Calculated properties

Pd2CuIn (space group P4/mmm) by PBEsol => resistivity times mean free path, ρλ (in the basal plane) 21.83 10⁻¹⁶ Ω m², resistivity times mean free path, ρλ (along c) 12.33 10⁻¹⁶ Ω m²